DFT results

r2SCAN meta-GGA gives an O vacancy with 2 N in place of 2 O beside it near the interface of amorphous Al2O3 on amorphous InGaZnO4 (1.2 angstroms inside the Al2O3 (amorphous) from interface 1) (remark: one site in one model; the glass itself may hold the carrier; includes a wider rearrangement of the stack; an unsure charge correction; the same calculation in HSE06 missed its lab check) a trap energy ET − EV for the +4/0 transition, with respect to the a-InGaZnO4 valence band of 0.53 eV. r2SCAN+rVV10 gives a gain peak (mostly the symmetric C-H stretch of CH3 bonded to N) in the infrared difference spectrum (after less before, reacting groups only, field normal to the surface, 20 cm-1 line width) of the step N-H* + Hf(NMe2)4 → N-Hf(NMe2)3* + HNMe2 on amorphous Si3N4 with 4.3 NH2 and 4.3 NH per nm² (1.2 nm² cell) (remark: such values missed their lab check in r2SCAN+rVV10; one small patch, and a learned potential made the glass; the product may have lower forms) an ω_harm of 2916 cm^-1. ωB97M-V/SMD//B3LYP-D4 gives the first intermediate in the aqueous cleavage of the Si-N bond of Si(CH3)2(NH2)-NHSiH3 (a cluster model of SiCN) by HF with H3PO4 (3 further explicit waters, etchant at 1 mol/L, its parts already together, associative path; at this point: adduct) a Wiberg bond order between the central Si and the leaving N of 0.74, an IAO net charge q(Si) of the central atom of 1.62 e, a leaving N atom charge (IAO) of -1.15 e and a Si-F WBO (newly formed bond) of 0.43. ωB97M-V/SMD//B3LYP-D4 predicts that the aqueous-phase hydrolysis of the Si-N linkage by H3O⁺ in the SiF3-N(CH3)2 cluster representing SiCN (extra explicit waters: 3, etchant: 1 M, mechanism: associative) (remark: this method missed its lab check; ωB97M-V's Si-N barriers are far below those from measured etch rates) has a gas-phase electronic component of the free-energy barrier at 25 °C of 62.7 kJ mol⁻¹, a continuum solvation contribution to ΔG‡ at 25 °C of 21.2 kJ mol⁻¹, a zero-point correction to the Gibbs free energy barrier at 25 °C of -12.9 kJ mol⁻¹, a thermal enthalpy correction to ΔG‡ (excluding ZPE) at 25 °C of 5.1 kJ mol⁻¹ and an entropic barrier −TΔS‡ at 25 °C of -15.2 kJ mol⁻¹. DFT (PBEsol) gives antisite disorder in moly disilicide (I4/mmm) (LRO parameter η = 0.90 (η = 1 perfectly ordered, η = 0 random), spins initialized parallel) (remark: relaxed without spin) a typical nearest-neighbour Mo–Mo separation of 3.15 Å, a typical nearest-neighbor distance from Mo to Si of 2.57 Å and a typical nearest-neighbour Si–Si separation of 2.58 Å. r2SCAN+rVV10//rev-vdW-DF2 predicts that Hf(NH2)I(a) → Hf(NH2)(a) + I(a) on HfN(100)-Hf/N (remark: the same calculation in rev-vdW-DF2 missed its lab check; close to its periodic image, so may depend on the cell's size; no saddle was found on the path; the top lies below the separated reactants or products) has a top of the proposed energy profile, referenced to the adsorbed reactant of 0.78 eV. DD-PBE0 on HSE06 geometries predicts that the Ru interstitial (Ru_i) in alpha-aluminum(III) oxide (charge +1, spin 1/2, about Ci symmetry, nucleus: O with 4 Al at 1.89 to 2.13 Å and 1 Ru at 2.08 Å, 2.08 Å from the atom with the most spin, mean of 4 alike) (remark: the sign means little, as η is near 1) has an eQV_zz/h at the ¹⁷O nucleus of 2.14 MHz. r2SCAN meta-GGA predicts that an O vacancy with added F near the interface of SiO2 on Si0.75Ge0.25(001) strained to Si (0.4 Å into the amorphous SiO2 from interface 1) (remark: one site in one model; its depth differs with its charge; not checked against measurements) has a F binding energy, EF at the center of the Si0.75Ge0.25 band gap, reference interstitial F 5.3 Å into amorphous SiO2, positive when bound of 0.79 eV and a F passivation (binding) energy vs. interstitial F at 5.3 Å depth in amorphous SiO2, EC − EF = 0 in Si0.75Ge0.25, positive if bound of 0.51 eV. r2SCAN ΔSCF gives a Ga atom (with a share of the trapped electrons; neighbours O at 1.89, 1.91, 2.05 and 2.10 Å; nearest metal In at 3.05 Å; 1.62 Å from the defect) at an O vacancy (charge 0; the missing O was bonded to 3 In and 1 Ga; nearest metals Ga at 1.6 Å, In at 2.0 Å, In at 2.3 Å, In at 2.7 Å and Ga at 3.4 Å) in amorphous In-Ga-O with In:Ga = 3:1 (remark: not checked against measurements; a learned potential made the glass; it may ionize in a larger cell) a Ga 2p core-level binding energy shift relative to the Ga average in the defect-free film of -0.56 eV. DFT (PBEsol) gives a single Co adatom on Ta(110) with Cr in a quarter of its top layer (remark: functionals disagree on its spin; the added element's arrangement is assumed) a shortest distance to an Cr atom at the most stable adsorption site of 2.16 Å, an elevation above the unadsorbed surface's outermost atom at the energetically lowest site of 1.44 Å, a Bader charge at the most stable site of -0.63 e and an adatom local spin magnetic moment, magnitude, by Hirshfeld analysis at the energetically most favourable site of 0.03 Bohr magnetons. r2SCAN meta-GGA gives Na_Zr substitutional defect in amorphous Ni50Zr50 (avg. over sites) (remark: this method missed its lab check; a learned potential made the glass; only 1 site gave a value; sites were chosen for an easy hop of the host's atom) a vacancy-mechanism activation energy referenced to Zr self-diffusion, ΔEm − Eb with Eb positive for attraction of -0.21 eV. HSE06 ΔSCF on r2SCAN+rVV10 geometries predicts that a C atom (bonded to 2 H, C and Zn) of intact adsorbed ZnEt2 on hydroxylated m-ZrO2(-111) slab with 4.5 bridge-bonded OH per nm² of surface (surface coverage 0.75 nm⁻²) (remark: its lab check passed, but had no case like this; a bond of the surface opens) has a C 1s BE (vs. E_vac of the adsorbate-free surface, one-point calibration to experiment) of 287.97 eV. HSE06 hybrid DFT predicts that the Pd interstitial (Pd_i) in rhombohedral yttrium oxide fluoride (R-3m) (remark: a lower state may be missing; less sure for a partly filled d or f shell; a charge may not be stable; the carriers may be the host's own; the host's gap may be too narrow; this method missed its lab check) has a charge-state transition level (4+/3+) referenced to the VBM of 1.07 eV and a charge-state transition level (4+/3+) under the CBM of 5.57 eV. LDA on r2SCAN+rVV10 geometries predicts that Al substituting for Hf at the 180° domain wall on (010) in ferroelectric orthorhombic (Pca2_1) HfO2 (tetragonal pattern not reversed, polar layers in register, biaxially strained -1% across the polar axis, charge -1, defect at (0, 0, 0) of the non-polar parent's unit cell, 53 Å² of wall per defect) (remark: not checked against measurements; uncorrected for its images' field, which can attract the wall) has an absolute difference in defect energy between the two domains of 0.000 eV. harmonic transition-state theory on rev-vdW-DF2 predicts that the reaction Ru(EtCp)(dmpd)* → Ru(cyclo[C(CH2CH3)CCHCHCH])(dmpd)* + H* on Ru(10-15) precovered with 5.9 NH per nm² (1.69 nm² cell, dmpd: 2,4-dimethylpentadienyl) (remark: this method missed its lab check on clean surfaces' barriers; the layer rearranges into a higher form than its reference, and a lower one may exist; the search may have missed a lower arrangement of the layer; may be too fast, as any rise to the separated fragments isn't counted) has a log10 of the forward rate constant in s⁻¹ at 200 °C of 4.7, a log10 of the forward rate constant in s⁻¹ at 300 °C of 6.1, a log10 of the forward rate constant in s⁻¹ at 400 °C of 7.1 and a common logarithm of the reaction probability per surface collision from the gas phase at 300 °C, layer blocking not included of 0.0. HSE06 hybrid DFT gives Ga replacing Sr (GaSr) in ferroelectric strontium bismuth tantalum oxide (Δμi = 0 for all elements, relative to the elemental phases) (remark: not checked against measurements) a formation energy (EF = Eg/2) of 4.24 eV, a stable charge state q at midgap EF of 1 e, a formation energy E_f of the defect with charge +1 for a Fermi level at the top of the valence band of 2.36 eV and a formation energy E_f of the defect with charge -1 for a Fermi level at the top of the valence band of 8.46 eV. HSE06 hybrid DFT predicts that Ir replacing Sn (IrSn) in tetragonal rutile tin(IV) oxide (ground-state configuration in each charge state) (remark: the supercell may bias an open shell's anisotropy; not checked against measurements) has a formation energy change ΔE_form of the defect in charge state 0 for a -1.5% hydrostatic change in cell volume of -80 meV, a formation energy change ΔE_form of the defect in charge state 0 for a +1.5% hydrostatic change in cell volume of 78 meV, a change in defect formation energy at -2% biaxial strain in the (001) plane for charge state 0 of -176 meV, a change in defect formation energy at +2% biaxial strain in the (001) plane for charge state 0 of 171 meV, a ΔE^f (q = 0, σ ∥ [100], ε = -1%) of -18 meV and a ΔE^f (q = 0, σ ∥ [100], ε = +1%) of 18 meV. r2SCAN on HSE06 geometries predicts that the Zr-O pair (Zr_Si–O_i) in alpha-quartz silicon(IV) oxide (P3221) (charge -1, spin 1/2, about C1 symmetry, nucleus: O with 1 Si at 1.79 Å, 1 O at 2.04 Å and 1 Zr at 2.06 Å, part of the defect and with the most spin) (remark: in a test radical the isotropic part was over 25% off the all-electron value) has an a_iso(¹⁷O) of -66.2 MHz and an anisotropic part b of the ¹⁷O hyperfine interaction (A∥ = a_iso + 2b) of -94.8 MHz. r2SCAN+rVV10 gives tetragonal (P42/nmc) HfO2 doped with 12.5 at.% Ce (cation basis) (εxx = εyy = -2% referred to the polar phase's (001) plane, this phase's own lowest-energy orientation, one SQS realization, Hf28Ce4O64) (remark: the tetragonal cell is distorted, and is tetragonal only on average) a calculated density of 10.106 g/cm^3. B3LYP-D4/C-PCM gives the first transition state for cleavage of the Ge–Si bond in the SiGe cluster model Ge(OH)3-SiH3 by NH2O⁻ in aqueous solution (3 further explicit waters, etchant at 1 mol/L, associative path; at this point: Ge-O forms) a germanium–silicon separation along the bond to the leaving group of 2.372 Å, an imaginary frequency magnitude of 40 cm^-1, a d(Ge–O) of the forming bond of 2.538 Å and an angle between the incoming and leaving groups at the reaction center of 72 degrees. ωB97M-V/SMD//B3LYP-D4 gives the aqueous oxidation of the Ge-Si bond of GeH(OH)2-SiH3 (a cluster model of SiGe) by H2O2 with HCl (3 further explicit waters, etchant at 1 mol/L, its parts already together, multistep oxidation) (remark: this method missed its lab check; in ωB97M-V/SMD it lies below a neighboring minimum, so is no barrier from that side) a first transition-state Gibbs energy referenced to infinitely separated reactants (silicon–oxygen bond formation and 2 hydrogen transfers, 25 °C) of 45.9 kJ mol⁻¹. PBEsol on HSE06 geometries gives the Sc-O pair (Sc_Si–O_i) in 4H-carborundum (4H polytype, charge 0, spin 1/2, on the quasi-cubic site of Si, about Cs symmetry, nucleus: Sc with 1 O at 2.03 Å and 5 C at 2.08 to 2.77 Å, part of the defect, 2.42 Å from the atom with the most spin) an integrated spin magnetization in the atom's Voronoi volume of 0.086 electrons. DD-RSH-CAM gives the Pd interstitial (Pd_i) in α-germanium(II) selenide (remark: a lower state may be missing; a further charge may be stable; this method missed its lab check) a lowest thermodynamically stable charge state of 0.00 e. HSE06 hybrid DFT predicts that Te replacing O (TeO) in zincite (zinc monoxide) (total magnetic moment 0 μB for q = +2 and 1 μB for q = +1) has a charge-state transition level (2+/+) referenced to the VBM of 0.79 eV and a charge-state transition level (2+/+) under the CBM of 1.75 eV.